DFT results

180° domain wall on (010) in ferroelectric orthorhombic Pca2_1 HfO2 with N substituted for O at the wall, with the tetragonal pattern reversed and the polar layers in register, which is locally Pbca, charge -1, defect at (0.25, 0.75, 0.25) of the non-polar parent's cell, 3-fold O site, one defect per 53 Å² of wall, wall moving with oxygen staying in its cation tetrahedron by r²SCAN+rVV10 (remark: not checked against measurements) → energy barrier for moving the defect-free domain wall over the same wall area 2.124 eV
16-formula-unit anatase TiO2 cell containing 2 La_Ti and 1 oxygen vacancy (V_O), space group P1, fully optimized lattice, most stable atomic arrangement found by r²SCAN+rVV10 (remark: not checked against measurements; the anatase cell is partly reconstructed; functionals give different space groups) → theoretical VBM–CBM gap 2.53 eV
gaseous AlEt3(NH2Me) by PBE0-D3(BJ) → d(Al-C), centre to ligand 1.990 Å, d(Al-N), centre to ligand 2.061 Å, partial charge on the central Al from IAO population analysis 1.02 e, QTAIM atomic charge q(Al) at the central atom 2.34 e
Ru(0001) with adsorbed cyclo-C(CHCH2)CHCHCHCHCH by detailed balance with unit sticking on r²SCAN+rVV10//rev-vdW-DF2 (remark: the same calculation in rev-vdW-DF2 missed its lab check on binding energies) → log10(k_des/s⁻¹) at 200 °C -26.7, log10(k_des/s⁻¹) at 300 °C -18.6, log10(k_des/s⁻¹) at 400 °C -13.0
W_5 cluster on an h-BN monolayer, no reaction with the surface by r²SCAN+rVV10 (remark: this method missed its lab check) → energy of the heaped or upright form less the flat-lying form -2.13 eV
gaseous TiF4(AsH3), name: (arsine)tetrafluorotitanium by binary-encounter-Bethe (BEB) theory on Hartree-Fock orbitals with an ωB97M-V threshold (remark: not checked against measurements; Hartree-Fock's electronic state may differ from DFT's) → total electron ionization (EI) cross-section maximum 10.5 Å², energy of the electron-impact ionisation cross-section maximum 98 eV
Ti ad-cluster of 3 atoms on Ti(0001), minimum-energy configuration found, non-reacted with the surface by r²SCAN+rVV10 (remark: this method missed its lab check; the slab's magnetism may be an artefact) → binding energy per atom relative to isolated adatoms (positive = bound) 0.09 eV, detachment energy of one atom to an isolated adatom 0.25 eV, E/atom above the bulk metal 0.59 eV, per-atom atomization energy of the supported cluster, to free atoms and the bare surface 4.28 eV
the reaction HCHO* → HCO* + H* on Ni/Si-terminated NiSi(010) (axes b < a < c) by harmonic transition-state theory on optB88-vdW//rev-vdW-DF2 (remark: the same calculation in rev-vdW-DF2 missed its lab check on barriers) → 200 °C forward rate constant, log10(k/s⁻¹) 3.9, 300 °C forward rate constant, log10(k/s⁻¹) 5.5, 400 °C forward rate constant, log10(k/s⁻¹) 6.6, 300 °C reverse rate constant per site at unit coverages, log10(k/s⁻¹) 7.7, common logarithm of the reaction probability per molecule striking the surface from the gas at 300 °C 0.0
S substituting for Al at the NiAl(110)/Ta-terminated WC-type TaN(0001) coincidence interface, substitutional at the most loosely packed Al site, 1.51 nm² per solute, 13:20 supercell matching, rotation 16.1°, in-plane strain in TaN of 1.5% and -0.6% by r²SCAN (remark: not checked against measurements; an idealized interface, with no sites tried inside the TaN) → solute segregation energy, referenced to a substitutional site in bulk NiAl (negative values favour segregation) -1.69 eV
Si(100)-(2×1):H with one H per dimer atom, etch step (*O)(*Si)(*SiH)SiF + HF(g) → (*Si)(*SiH)SiF2···*OH (HF adding across the Si-O back bond; O inserted in one of its back bonds), 1.18 nm² supercell by rev-vdW-DF2//r²SCAN+rVV10 (remark: not checked against measurements) → reactant adsorption energy (negative if bound) -0.39 eV, reaction energy from separated reactants to product 0.34 eV, energy change on forming the product from the separated reactants at the most favourable site identified 0.13 eV
amorphous SiO2 surface with OH at an areal density of 4.1 nm⁻², C atom (in a molecule with no bond to the surface; bonded to 3 H and C; one of 4 alike) of intact adsorbed Si(OEt)4, adsorbed at an areal density of 0.69/nm² by HSE06 ΔSCF on r²SCAN+rVV10 geometries (remark: not checked against measurements; one small patch, and a learned potential made the glass; the surface is metastable, as it has a lower form) → core-level C 1s binding-energy shift (relative to C bonded to 3 H and C in gaseous Si(OEt)4) -0.01 eV
porous organosilicate glass (SiCOH) with two methyl groups to three Si (modelled as Si27C18O45H54), one CH4 molecule, at one cell's lowest site, centred 2.91 Å from the nearest atom of the undisturbed glass, closest contact H to H 2.51 Å by rev-vdW-DF2 on r²SCAN+rVV10 geometries (remark: not checked against measurements; the glass is a bond-switching model) → ΔE_sol (free gas → dissolved state, negative if exothermic) -0.24 eV
bare Cu(111), RuO4 adsorbed on a full inhibitor layer of acetylacetone (enol) (bound by Hacac → C5H7O2* + ½ H2; 2.7 per nm²), 1.48 nm² cell by r²SCAN+rVV10 (remark: not checked against measurements; the inhibitors move aside, over an unknown barrier) → molecular adsorption energy, E(surface + molecule) − E(surface) − E(molecule) -4.05 eV
amorphous In-Ga-Zn oxide (In:Ga:Zn = 1:3:2), Ga atom (bonded to 4 O; 3.99 Å from the defect) at an O vacancy holding two H (charge 0; as two H on metals; the missing O was bonded to 1 In, 1 Ga and 2 Zn; nearest metals Zn at 1.7 Å, Ga at 1.9 Å, Zn at 2.3 Å, In at 2.4 Å and Zn at 3.5 Å) by HSE06 on r²SCAN geometries (remark: such values missed their lab check; a learned potential made the glass) → ⁷¹Ga C_Q 19.4 MHz
aqueous conversion of [Ce(C3H3O4)(OH)(H2O)6]²⁺ (square antiprismatic, singlet, ligand bound by 1 carboxyl O, protonated at carboxyl O) to [Ce(C3H2O4)(H2O)7]²⁺ (tricapped trigonal prismatic, singlet, ligand bound by 2 carboxyl O), balanced by liquid water; ligand, in any protonation state: malonate by ωB97M-V/SMD//B3LYP-D4 with no outer waters (remark: not checked against measurements) → ΔG°(25 °C) 16.0 kJ mol⁻¹
CH3N(CH)CH3* → CH3N(C)CH3* + H* on W(110) by rev-vdW-DF2 (remark: this method missed its lab check) → activation barrier relative to the adsorbed reactant 0.39 eV
chlorine substituting for oxygen in amorphous indium zinc oxide with In:Zn = 1:3, site: O, original first shell: 3 Zn at 1.97/1.99/2.06 Å + 1 In at 2.22 Å by HSE06 (relaxed in HSE06) (remark: a learned potential made the glass; not checked against measurements; one site in one model) → (+/−) charge transition level below the CBM -1.46 eV
wurtzite GaN doped with 33.3% Gd on the cation sites, (0001) film, -3% biaxial strain, one Ga32Gd16N48 SQS, single-domain by r²SCAN+rVV10 → clamped-ion contribution to the piezoelectric constant e33 -1.02 C/m², internal-strain contribution to the piezoelectric constant e33 1.71 C/m², clamped-ion elastic constant C33 362 GPa
gas-phase dissociative ionization e⁻ + Ga(tBu) → Ga + tBu⁺ + 2 e⁻ by B2GP-PLYP-D3(BJ)//ωB97X-D3(BJ) (remark: not checked against measurements) → thermodynamic energy threshold E_thr at 0 K 8.91 eV
pre-reaction complex of the gas-phase protolysis Al(CH3)3 + N2H4 → Al(NH2NH)(CH3)2 + CH4, multiplicity = 1 by ωB97X-D3(BJ) → S − S(separated reactants) at 298 K and 1 bar -154.9 J/(mol K), net Hirshfeld charge on the first reactant moiety -0.30 e
anatase titanium dioxide in I41/amd, arsenic at an interstitial site (As_i), at the chemical-potential limit giving the lowest formation energy, Δμ(As) = 0 eV (elemental reference) by r²SCAN with HSE06 band edges (remark: a lower state may be missing; an unsure finite-size correction; not checked against measurements) → defect formation energy at the valence band maximum (q = +5) -11.49 eV, midgap formation energy -2.41 eV
TiCl4 adsorbed on TiN(111), with a full layer of O in the places of the next N, coverage 1.08 per nm², intact by r²SCAN+rVV10 (remark: an idealized termination) → net Bader charge of the adsorbate 0.01 e, Φ(with adsorbate) − Φ(without adsorbate) 0.01 eV
C in place of one Ta atom 0.6 Å below the N-terminated ε-TaN(10-11) surface, C relaxes off the site by RPBE on rescaled rev-vdW-DF2 geometries (remark: the same calculation in rev-vdW-DF2 missed its lab check on pure metals) → formation energy of substitutional C at the Ta site with respect to CH4(g) − 2 H2(g) and Ta(s) 3.76 eV
a Wulff-shaped particle of tetragonal (P42/nmc) ZrO2, with water at a chemical potential of -1.0 eV from a free molecule's energy at 0 K, from bulk and surface energies alone by one-shot HSE06 on r²SCAN+rVV10 orbitals and geometries (remark: the same calculation in r2SCAN+rVV10 missed its lab check; rough under about 2 nm) → equivalent sphere diameter below which it is more stable than the monoclinic (P21/c) phase (at that phase's density) 0.51 nm